Calculated properties

Σ27(115) grain boundary in Cu with a vacancy at the tight site in a 2-fold supercell by r2SCAN (CP2K, on a learned potential's structure, f shell: True, mesh ang: 36, transmission mesh ang: 190) -> area-specific resistance 0.126 fΩ m²
Σ9(221) coincidence-site-lattice boundary in copper hosting oxygen in interstitial cavity no. 1 by LDA (CP2K, on a learned potential's structure) -> area-specific resistance 0.794 fΩ m²